Calculated properties

At the r2SCANh level, rhombohedral Bi$_3$InO$_6$ (R$\bar{3}$) shows a formation energy per atom of -1.33 eV/atom.

At the DFT-PBEsol level, tetragonal Hf$_2$Rh$_3$Sm (P4/mmm) shows a formation energy per atom of -0.80 eV/atom.

At the DFT (LDA) level, ZrMoN (P4/nmm) shows a formation energy per atom of -1.40 eV/atom.

According to DFT-r2SCAN, orthorhombic Nb$_4$O$_5$ (Cmmm) has a formation energy per atom of -2.39 eV/atom.

At the r2SCAN+rVV10 level, rhombohedral ordered ZnSe$_{0.75}$S$_{0.25}$ (R3m) shows a formation energy per atom of -0.85 eV/atom.

At the DFT-r2SCAN level, cubic Th$_{31}$Y (Pm$\bar{3}$m) shows a formation energy per atom of 0.01 eV/atom.

According to r2SCAN+D4, trigonal Ce$_2$I$_2$P (P$\bar{3}$m1) has a formation energy per atom of -1.74 eV/atom.

At the DFT-r2SCAN level, CaZnO2 (P4/mmm) shows a formation energy per atom of -2.27 eV/atom.

At the r2SCAN+rVV10 level, PbFCl-type strontium chlorofluoride shows a formation energy per atom of -3.68 eV/atom.

According to DFT-r2SCAN, orthorhombic BCo$_2$Fe (Pnma) has a formation energy per atom of -0.18 eV/atom.

According to DFT-r2SCAN, Sc16RuAl47 (I4/mmm) has a formation energy per atom of -0.49 eV/atom.

According to DFT-r2SCAN, rhombohedral AgCu$_{17}$Sc (R3m) has a formation energy per atom of 0.03 eV/atom.

According to r2SCAN+rVV10, monoclinic Bi$_2$InK$_2$ (C2/m) has a formation energy per atom of -0.42 eV/atom.

At the DFT-r2SCAN level, orthorhombic strontium orthoborate (Pnnm) shows a formation energy per atom of -3.04 eV/atom.

According to r2SCAN+U, Ca8WMo15O32 (C2) has a formation energy per atom of -2.34 eV/atom.

At the r2SCAN+rVV10 level, hexagonal CaCuP (P6$_3$/mmc) shows a formation energy per atom of -1.00 eV/atom.